Computed values

gas-phase dissociation Zr(allyl)Cl3 → Zr(allyl)Cl2 + Cl
functional: CCSD(T)//ωB97X-D3(BJ)
remark: not checked against measurements
0 K bond dissociation energy: 4.42 eV

gas-phase dissociation Sc(NMe2)3 → Sc(NMe2)2 + NMe2
functional: PBE0-D3(BJ)//ωB97X-D3(BJ)
remark: not checked against measurements
0 K bond dissociation energy: 3.56 eV